First-principles data

crystal & system & theory & remark & result \\
\hline
amorphous SiO2 with 4.1 OH per nm² & bis(dimethylamino)dimethylsilane adsorbed, 1.45 nm² cell & r2SCAN+rVV10 & not checked against measurements; one patch of a glass that a learned potential made; the slab has a lower form & molecular adsorption energy (negative if bound) -1.30 eV \\
a shorted capacitor of wurtzite AlN (0001) between Pt(111) electrodes & 16 cation planes thick, fcc Pt strained to fit the film, abrupt single-domain model, at the interface that the polarization points toward & r2SCAN+rVV10 & not checked against measurements; an electrode reconstructed & distance from the film's outermost cations to the electrode's first plane 2.36 Å; buckling of the electrode's first plane 0.10 Å; Bader charge of the nearer half of the electrode -6.87 e/nm²; mean Bader charge of the film's outermost N -2.36 e; greatest height of the film's N beyond its outermost cations -0.61 Å \\